Calculated properties

CrI₆In (C2) by r²SCAN+U+rVV10 → Cr–I nearest-neighbor distance 2.75 angstrom, In–I nearest-neighbor distance 2.90 angstrom
Cl₃Gd₄NS₃ (P6₃mc) by r2SCAN meta-GGA → Gd–N nearest-neighbor distance 2.21 angstrom, Gd–S nearest-neighbor distance 2.72 angstrom, Gd–Cl nearest-neighbor distance 2.84 angstrom